Calculated properties

[DFT-HSE06] Pd2Te3 [R-3m], neutral Pd-on-Te antisite (3-fold site), 35-atom cell: DOS within ~0.4 eV of E_F = 0.446 states/eV per atom